Computed values

r²SCAN run on orthorhombic Sr2ZnS3 in Pnma, No. 62 finished: energy above hull (E_hull) = 36 meV atom⁻¹, cohesive energy of the solid = 4.25 eV atom⁻¹, density = 3.94 g/cc